Calculations on the ordered Ga0.5Al0.5As0.5Sb0.5(11-20) surface in P3m1 (d_slab = 4.2 Å) with WC (remark: doubtful: it includes the strain energy of another functional's geometry) yield an E_surf of 0.5 J/m2. With PET-MAD-S 1.6 (machine-learned potential), we obtain for the ordered MgS0.6Se0.4(010) surface in Cm (d_slab = 4.1 Å) an E_surf of 0.5 J/m2. Calculations on a neutral Si-on-Ge antisite (next to 4 Ge) in SnSi2Ge3 in P3m1 (24-atom cell) with GGA-PBEsol (remark: doubtful) yield an average DOS within approximately ±0.4 eV of the Fermi level of 0.065 states/eV per atom. Calculations on a neutral N interstitial in InGaAl2N4 in Pm (32-atom cell) with GGA-PBE yield a net spin magnetization integrated over the cell of 1 μ_B and a largest on-site spin moment of 0.433 μ_B. Calculations on ScInN2 in Pmmn with LAK yield a calculated electronic band gap of 2.5 eV. With PBE+D3(BJ), we obtain for neutral Sb(i) in BiSbTe2 in P3m1 (periodic cell with 36 atoms) a maximum change in position of a host atom of 2.459 Å. With GGA-PBE, we obtain for the vacancy-ordered double perovskite Cs2MoCl6(111) surface (d_slab = 12.2 Å) a mean NN distance of 2.685 Å, a film thickness (nucleus to nucleus) of 8.908 Å and a shortest interatomic distance of 2.391 Å. Calculations on the (11-20) surface of HgZnS2 in R3m (5.9 Å film) with r²SCAN yield an E_surf of 0.4 J/m2. With GGA-PBEsol, we obtain for the (100) surface of TaMnGe4 in C2/m (4.1 Å film) a mean NN distance of 2.609 Å, a film thickness (nucleus to nucleus) of 2.623 Å and a shortest interatomic distance of 2.581 Å. With GGA-PBE, we obtain for the VMoH(010) surface in Cm (d_slab = 7.9 Å) a film thickness (nucleus to nucleus) of 6.997 Å and a shortest interatomic distance of 1.752 Å. Calculations on the B19 TiAu martensite(110) surface (d_slab = 3.6 Å) with EAM (force field) yield an E_surf of 1.3 J/m2. With r²SCAN, we obtain for the W5Mo(010) surface in Cmmm (d_slab = 4.5 Å) a work function of 4.6 eV. With HSEsol, we obtain for the O3-type NaCrS2(11-20) surface (d_slab = 7.1 Å) a magnetization M of 0.8 Bohr magnetons per atom. With r²SCAN, we obtain for the GaInO3(0001) surface in R-3 (d_slab = 14.1 Å) an EA of 3.9 eV. With PET-OMAD-S (machine-learned potential), we obtain for Re2SiGe in P21 an atomic volume of 14 Å³ per atom. With MACE-MPA-0 (machine-learned potential), we obtain for Mg3CdCu8 in P-4m2 an atomic volume of 15 Å³ per atom.